{"formula": "low-density a-InGaZnO4 (ρ = 5.53 g/cm³)", "case": "O atom (bonded to 1 In and 2 Ga; 2.97 Å from the defect) at an O vacancy holding one H (charge -1; as H on metal; the missing O was bonded to 2 In and 1 Ga; nearest metals Ga at 2.0 Å, In at 2.6 Å, In at 2.9 Å, Ga at 2.9 Å and Zn at 3.3 Å)", "xc": "LAK on r²SCAN geometries", "remark": "such values missed their lab check; a learned potential made the glass; metals trap two of the electrons, and in HSE06 such forms are almost never as stable as charge +1", "¹⁷O QCC (C_Q) [MHz]": 4.34}
{"formula": "fcc Cu(111) / D022 Al3Hf(112) junction", "case": "lower crystal first, 15:3 ratio of surface cells, max. strain 3%, 11° between close-packed directions of adjacent crystals", "xc": "r2SCAN", "remark": "this method missed its lab check; an idealized interface", "work of adhesion between the lower Cu and the upper Al3Hf [J/m2]": 2.81}